According to DFT-LDA, monoclinic Zr₄AlIn [Pm, no. 6] has a near-Fermi-level density of states (DOS, window half-width ≈ 0.4 eV) of 0.982 states/eV per atom.